formula, space group, method, shear modulus G [GPa], Young modulus [GPa], expt.
MgAl₂Sb₄I₈, "P-3m1, trigonal", r2SCAN+rVV10, 10, 26, -
PtRuSbTe3, P21, r2SCAN+rVV10, 62, 158, -
Lu₇RhGe₄O₂₀, "P1, triclinic", r2SCAN, 58, 146, -
Co₃BeSi₂, "Cmmm, orthorhombic", r2SCAN, 119, 306, -
Cu2Al3, P-3m1, r2SCAN, 65, 165, -
Ti₆Al₄Bi, "P4/nmm, tetragonal", r2SCAN, 46, 122, -
SeO2, Ama2, r2SCAN, 13, 33, -
CaLuYO₄, "Pnma, orthorhombic", r2SCAN, 70, 173, -
fcc La, -, PBEsol, 18, 43, "La (P63/mmc): shear modulus = 15 GPa (298 K), Young's modulus = 37.7 GPa"
ordered Cs₀.₇₅Rb₀.₂₅RaBiTeO₆, "P-42m, tetragonal", r2SCAN, 61, 152, -
Hg₂TiTe₄, "I-4, tetragonal", r2SCAN+rVV10, 11, 28, -
Ni₁₆Pt₁₅AuGe₇Si₂₄B, "P1, triclinic", r2SCAN, 79, 206, -
NaAlSe₂, "I4/mcm, tetragonal", r2SCAN+rVV10, 16, 42, -
K₃Na₂In₄I₉, "I4/mmm, tetragonal", r2SCAN+rVV10, 6, 17, -
scheelite-type RbReO₄, -, r2SCAN+rVV10, 12, 30, -
Sr4PdSe3, P-6m2, r2SCAN+rVV10, 26, 64, -
MoGe₂, "Pnma, orthorhombic", r2SCAN, 125, 301, -
LiAl₂TaW₂N₆, "Cmcm, orthorhombic", r2SCAN, 231, 551, -
Na₇Mg₈Au₇HfSn₃Sb₂O₂₈, "P1, triclinic", r2SCAN, 55, 142, -
ordered Sn₁.₅Ge₀.₅O₃, "R3, rhombohedral", r2SCAN, 22, 55, -
AgCuReCl₆, "R3, rhombohedral", r2SCAN+rVV10, 11, 30, -
Rh₂AlSi₂, "P-3m1, trigonal", r2SCAN, 66.7, 178, -
Sc₂Ti₂N₃, "R-3m, rhombohedral", r2SCAN, 129, 319, -
Ba₂Y(CO₃)₂F₃, "Pbcn, orthorhombic", r2SCAN, 29, 77, -